K2AgF6 (I4/mmm) by r2SCAN → F2 release energy 1.14 eV per molecule, first-stage gravimetric F2 release capacity 6.3 %
NaCrF6 (R-3), species: F2 by r2SCAN → F2 release energy 1.74 eV per molecule, first-stage gravimetric F2 release capacity 10.1 %
CsKVF7 (Pmmn) by r2SCAN+U (remark: the crystal is unstable) → F2 release energy 2.12 eV per molecule
PdGeF8 (C2) by r2SCAN → F2 release energy 1.87 eV per molecule, first-stage gravimetric F2 release capacity 11.5 %